β-Si$_3$N$_4$(10$\bar{1}$0) with surface densities of 4.5 nm⁻² for NH$_2$ and 4.5 nm⁻² for NH, band of the N-H stretch of hydrogen-bonded NH2 bonded to Hf and Si (one mode per cell) at the reacting site after the step N-H* + Hf(NMe2)4 → N-Hf(NMe2)3* + HNMe2, slab model with a cell area of 1.3 nm²
functional: r2SCAN+rVV10
remark: the product may have lower forms
mean bond length ⟨r⟩ of the stretching bonds: 1.034 Å
Cartesian force constant of the bonded pair projected onto the bond axis: 32.8 eV/Å²
d$_{HB}$(H···N): 1.89 Å

amorphous SiO$_2$ with 4.1 OH/nm², band of the symmetric C-H stretch of CH2 bonded to C and N (the lower in wavenumber of 2 such; one mode per cell) at the reacting site before the step (O)2Hf(NEtMe)2* + H2O → (O)2Hf(NEtMe)(OH)* + HNEtMe (earlier: Hf(NEtMe)4 binds at O-H and loses NEtMe as HNEtMe, then the grafted group loses NEtMe as HNEtMe to another O-H), slab model with a cell area of 1.5 nm²
functional: GGA-PBEsol
remark: one small patch, and a learned potential made the glass
mean bond length ⟨r⟩ of the stretching bonds: 1.114 Å

surface-hydroxylated α-Al$_2$O$_3$(0001) with bridge-bonded OH at an areal density of 15.3 nm⁻², band of the O-H stretch of hydrogen-bonded OH bonded to two Al and Ru (the higher in wavenumber of 2 such; one mode per cell) at the reacting site after the step O-H* + RuCp2 → O-Ru(C5H5)* + CpH, slab model with a cell area of 1.4 nm²
functional: rev-vdW-DF2
remark: the product may have lower forms
mean bond length ⟨r⟩ of the stretching bonds: 0.980 Å

Cu(111) (clean), band of the Mo-O stretch of O bonded to Mo (one mode per cell) at the reacting site after the step MoO2Cl2 → MoOCl2* + O*, slab model with a cell area of 0.9 nm²
functional: r2SCAN+rVV10
remark: the product may have lower forms
mean bond length ⟨r⟩ of the stretching bonds: 1.661 Å
Cartesian force constant of the bonded pair projected onto the bond axis: 50.4 eV/Å²

Al(111) (clean), band of the symmetric Mo-C stretch of C bonded to Mo and O (one mode per cell) at the reacting site after the step Mo(CO)6 → Mo(CO)5* + CO*, slab model with a cell area of 1.1 nm²
functional: rev-vdW-DF2
remark: the product may have lower forms
mean bond length ⟨r⟩ of the stretching bonds: 2.016 Å

HfO$_2$($\bar{1}$11) (monoclinic, hydroxylated, terminal OH 2.3/nm², bridging OH 2.3/nm²), band of the Hf-O stretch of O bonded to Hf and Mo (mixed with the skeletal bend at Mo bonded to four F and three O; symmetric Mo-F stretch of F bonded to Hf and Mo; one mode per cell) at the reacting site after the step O-MoF5* + H2O → O-MoF4(OH)* + HF (earlier: MoF6 binds at O-H and loses F as HF), slab model with a cell area of 1.3 nm²
functional: r2SCAN+rVV10
remark: other bonds also changed, which the equation doesn't show; the product may have lower forms
mean bond length ⟨r⟩ of the stretching bonds: 2.286 Å
Cartesian force constant of the bonded pair projected onto the bond axis: 1.1 eV/Å²

bare Ir(111), band of the antisymmetric C-H stretch of CH3 bonded to N (2 modes per cell) at the reacting site after the step SiMe3* → SiMe2* + Me* (earlier: SiMe3(NMe2) dissociates at its bond to NMe2), 1.0 nm² cell
functional: rev-vdW-DF2
remark: the product may have lower forms
mean bond length ⟨r⟩ of the stretching bonds: 1.105 Å

clean Si(001)-(2×1) surface, band of the symmetric Ge-H stretch of GeH2 bonded to two Ge (one mode per cell) at the reacting site after the step Ge2H6(g) → Ge2H5* + H* (at the two atoms of one dimer (bare Ge and bare Ge)), slab model with a cell area of 2.4 nm²
functional: r2SCAN+rVV10
remark: the product may have lower forms
mean bond length ⟨r⟩ of the stretching bonds: 1.534 Å
Cartesian force constant of the bonded pair projected onto the bond axis: 15.5 eV/Å²